crystal  symmetry  system  theory  distance from the B atom to its nearest neighbour, Zn (charge -1) [Å]  displacement of the B atom from the lattice site (charge -1) [Å]  distance from the B atom to its nearest neighbour, Zn (charge -2) [Å]  displacement of the B atom from the lattice site (charge -2) [Å]  distance from the B atom to its nearest neighbour, Zn (charge -3) [Å]  displacement of the B atom from the lattice site (charge -3) [Å]
ZnTe  F-43m  B on Te's site  DD-RSH-CAM  2.10  0.25  2.06  0.11  2.01  0.06